Q: What does PBEsol give for orthorhombic Ca$_5$Ti$_4$O$_{13}$ (Cmc2$_1$) (remark: the same calculation in r2SCAN+rVV10 missed its lab check; a very soft mode makes the permittivity uncertain along one axis; functionals disagree over twofold along one direction; the cell is polar, so this may be a frozen ferroelectric's response)?
A: The total (electronic + ionic) dielectric constant (at 0 K) is 305.0.